EV93 run on RbNaTe (space group P4/nmm) (remark: doubtful) finished: reciprocal of the direction-averaged inverse hole effective mass = 1.199 m_0
PET-OMat-S (machine-learned potential) run on C2 Mo1 N2 Nb3 (space group Pmm2) (remark: without LO-TO splitting) finished: highest optical phonon frequency at Γ = 680 cm⁻¹